hexagonal CoAg3 [#187], (0001)-plane biaxial strain: -1% | GGA-PBE | volume per atom: 16.0 Å³/atom
orthorhombic LiCuB2C2 [#44] | GGA-PBEsol (remark: doubtful) | cell parameter along the b axis: 14.78 Å
Bi2SbAsSe3Te3, 2D form, biaxial strain ε∥ = -2% | GGA-PBEsol (remark: doubtful) | E_vac − E_CBM: 4.51 eV
NbS2, 2D form, uniaxial ΔL/L0 = -1.5% along the in-plane direction orthogonal to a shortest lattice vector | LDA | average DOS within approximately ±0.2 eV of the Fermi level: 0.857 states/eV per atom
CsAuO [Cmcm] | RPBE+D3 (remark: doubtful) | electron effective mass: 1.29 m_0
Ti3VC2N2 [R3m], -3% biaxial strain in the (0001) plane | PET-MAD-S 1.6 (machine-learned potential) | volume per atom: 9.3 Å³/atom
griceite (LiF), +0.5% axial strain in the [001] direction | GGA-PBEsol | strain-induced change in total energy: 0.058 meV/atom | uniaxial stress (tension positive): 0.488 GPa
tetragonal Fe2CoNi [#123], (100)-plane biaxial strain: -0.5% | GGA-PBEsol | magnetic moment: 1.92 Bohr magnetons per atom
trigonal InAgOTe [#156], at the lattice parameters of YAgOTe | r2SCAN+D3(BJ)-ATM | average DOS within approximately ±0.2 eV of the Fermi level: 0.424 states/eV per atom | Fermi-surface average of vF: 4.336 10⁵ m/s
orthorhombic Ba2MnVO6 [#25] | GGA-PBE | average DOS within approximately ±0.2 eV of the Fermi level: 0.199 states/eV per atom | spin polarization around the Fermi energy: 11.71 % | largest atomic spin magnetic moment: 3.255 μ_B
monoclinic In8Te3Se3S2 [#6] | r2SCAN+D3(BJ) | harmonic average of the effective mass of holes over crystal directions: 0.229 m_0
6H-SiC [P63mc], started as P63mc (form 2) | HSE03 | calculated minimum direct band gap: 3.914 eV [experimental value: SiC (3C, F-43m): smallest direct gap 6.0 eV (298 K)]
orthorhombic AlPS4 [#23], +2.4% (001) biaxial strain, out-of-plane dimension fixed | LDA | strain-induced change in total energy: 6.112 meV/atom | average in-plane stress (σxx + σyy)/2 (tensile > 0): 1.745 GPa
orthorhombic NaCr2O4 [#74] | GGA-PBEsol (remark: not the ground state) | largest atomic spin magnetic moment: 2.308 μ_B
orthorhombic SnSi3O8 [#65], -1.2% axial strain in the [100] direction | GGA-PBEsol (remark: without LO-TO splitting) | highest Γ-point phonon frequency: 898 1/cm
orthorhombic In2Ga2AlN5 [#44], (001)-plane biaxial strain: +1% | MACE-MPA-0 (machine-learned potential) | volume per atom: 13.1 Å³/atom